According to RPA, on RPBE's structures, a (111) slab of face-centered cubic Ag has a CO adsorption energy (RPA) of 0.05 eV. At the DFT-r2SCAN level, Mg₂Ir₂Ga in I4/mmm shows a density ρ of 10.78 g/cm^3, an energy above the convex hull of competing phases of 73 meV per atom, an atomization energy per atom of 4.55 eV atom⁻¹ and a DOS at EF of 0.16 per eV per atom. According to DFT-HSE06, CsTaMoSe₂S₂ in Pmm2 has a calculated Eg of 1.74 eV. According to DFT-r2SCAN, a (101) slab of Pb₄PtIr₃O₁₄ in Pmna has a surface energy per unit area of 1.12 J m⁻². At the r²SCAN+rVV10 level, BiAuSe₂ in P2/m shows a mean atomic volume of 26.1 Å^3/atom. At the DFT-PBEsol level, Ca₈PbCu₇F₃₂ in Cmmm shows a magnetization M of 0.00 μB per atom. According to DFT-HSE06, ordered Rb₀.₅K₀.₅TaTeO₆ in C222₁ has a calculated Eg of 3.90 eV. At the DFT-r2SCAN level, He in an interstitial position in Ta₅W₄C₁₀ in P1̄ shows a total magnetic moment of the cell with one extra He atom relative to the pristine cell of 0.00 μ_B. At the DFT-r2SCAN level, ErOs in Pm-3m shows a mean atomic volume of 18.9 Å^3/atom. At the band alignment in G0W0 (on r²SCAN's bands) level, a (001) slab of CsLiO in P4/nmm shows a G0W0 ionization potential of the most stable surface of 2.55 eV and an EA (G0W0) of -1.30 eV. According to DFT-r2SCAN, RbBaVSe₄ in Pnma has a magnetization M of 0.00 μB per atom. At the DFT-r2SCAN level, AcP in P63/mmc shows a density ρ of 6.72 g/cm^3 and an atomization energy per atom of 5.01 eV atom⁻¹.